We ran HSE06 + spin-orbit coupling on hole carriers in AgAsSeO6 [No. 149] and found that its Seebeck coefficient at 600 K (doping 1e+18 per cm³) is 812 μV/K, its Seebeck coefficient at 600 K (doping 1e+19 per cm³) is 614 μV/K, its Seebeck coefficient at 600 K (doping 1e+20 per cm³) is 415 μV/K and its Seebeck coefficient at 600 K (doping 1e+21 per cm³) is 219 μV/K. When hole carriers in silicon oxide phosphate [No. 148] is calculated with r²SCAN + spin-orbit coupling (remark: The holes are so heavy that they may hop rather than move in bands, which the calculation assumes), the Seebeck coefficient at 600 K (doping 1e+18 per cm³) is 785 μV/K, the Seebeck coefficient at 600 K (doping 1e+19 per cm³) is 587 μV/K, the Seebeck coefficient at 600 K (doping 1e+20 per cm³) is 388 μV/K and the Seebeck coefficient at 600 K (doping 1e+21 per cm³) is 187 μV/K.